## SiSeS [P21/c]
r2SCAN+rVV10 results
volume: 25.0 Å³ per atom

## BeAl2S4 [I-42m]
r2SCAN results
formation energy: -1.25 eV per atom